{"formula": "BiSb₃Te₆", "sg": "R3̄m", "case": "electrons in the conduction band", "xc": "HSE06 + spin-orbit coupling", "S at carrier concentration 1e+18 cm⁻³ and T = 600 K [μV/K]": 27, "S at carrier concentration 1e+19 cm⁻³ and T = 600 K [μV/K]": -108, "S at carrier concentration 1e+20 cm⁻³ and T = 600 K [μV/K]": -89}
{"formula": "BaAl2Si2", "sg": "I4/mmm", "case": "holes", "xc": "HSE06 + spin-orbit coupling", "S at carrier concentration 1e+18 cm⁻³ and T = 600 K [μV/K]": 6, "S at carrier concentration 1e+19 cm⁻³ and T = 600 K [μV/K]": 6, "S at carrier concentration 1e+20 cm⁻³ and T = 600 K [μV/K]": 7, "S at carrier concentration 1e+21 cm⁻³ and T = 600 K [μV/K]": 6}